Calculated properties

1. LuPdSi [Fdd2, no. 43]: r2SCAN calculated energy band gap 0.0 eV
2. BaRuIrAs2 [I-4m2, no. 119], (1 0 0) facet, film 8.2 angstroms in thickness: HSE06 calculated energy band gap 0.0 eV
3. SrAg2Te2 [C2/c, no. 15]: SevenNet-0 (machine-learned potential) (remark: without LO-TO splitting) ω_max(Γ) 159 cm^-1
4. LaCN2F [P21/m]: HISS calculated energy band gap 4.8 eV